DFT results

Within rev-vdW-DF2, c-C(CH3)CH2CH2CH2CH adsorbed on HfSi(210) with Si termination (cell axes b < c < a) (remark: this method missed its lab check on binding energies) is found to have a harmonic free energy of adsorption at 10 Pa (200 °C) of 0.35 eV, a harmonic free energy of adsorption at 10 Pa (300 °C) of 0.61 eV and a harmonic free energy of adsorption at 10 Pa (400 °C) of 0.86 eV.
Within r2SCAN+rVV10//rev-vdW-DF2, cyclo-C(CH2)CHCHCHCH_ads at the Ir(100) surface (remark: the same calculation in rev-vdW-DF2 missed its lab check on binding energies) is found to have a harmonic free energy of adsorption at 10 Pa (200 °C) of -3.43 eV, a harmonic free energy of adsorption at 10 Pa (300 °C) of -3.13 eV and a harmonic free energy of adsorption at 10 Pa (400 °C) of -2.83 eV.
Al(CH2CHCH2)(CH3)2 adsorbed on Al-terminated Ni2Al3(10-11) was studied in rev-vdW-DF2 (remark: this method missed its lab check on binding energies), where its harmonic free energy of adsorption at 10 Pa (200 °C) equals -0.81 eV, its harmonic free energy of adsorption at 10 Pa (300 °C) equals -0.51 eV and its harmonic free energy of adsorption at 10 Pa (400 °C) equals -0.21 eV.
Within optB88-vdW//rev-vdW-DF2, adsorbed cyclic CH2CH2CH2CH2CHCH on the RuAl(110) surface exposing both Al and Ru (remark: the same calculation in rev-vdW-DF2 missed its lab check on binding energies) is found to have a harmonic free energy of adsorption at 10 Pa (200 °C) of 0.00 eV, a harmonic free energy of adsorption at 10 Pa (300 °C) of 0.26 eV and a harmonic free energy of adsorption at 10 Pa (400 °C) of 0.52 eV.
Within rev-vdW-DF2, SiH2Br2* on tetragonal MoSi2(110) (Mo/Si termination) (remark: this method missed its lab check on binding energies; some starts fell apart, so it may be short-lived) is found to have a harmonic free energy of adsorption at 10 Pa (200 °C) of -0.92 eV, a harmonic free energy of adsorption at 10 Pa (300 °C) of -0.67 eV and a harmonic free energy of adsorption at 10 Pa (400 °C) of -0.42 eV.
adsorbed AlF on Al-terminated NiAl(100) was studied in rev-vdW-DF2 (remark: this method missed its lab check on binding energies), where its harmonic free energy of adsorption at 10 Pa (200 °C) equals -1.27 eV, its harmonic free energy of adsorption at 10 Pa (300 °C) equals -1.03 eV and its harmonic free energy of adsorption at 10 Pa (400 °C) equals -0.80 eV.
Within r2SCAN+rVV10//rev-vdW-DF2, CH3CH2CH3 adsorbed on Al-terminated D023-ZrAl3(110) (remark: the same calculation in rev-vdW-DF2 missed its lab check on binding energies) is found to have a harmonic free energy of adsorption at 10 Pa (200 °C) of 0.78 eV, a harmonic free energy of adsorption at 10 Pa (300 °C) of 0.99 eV and a harmonic free energy of adsorption at 10 Pa (400 °C) of 1.20 eV.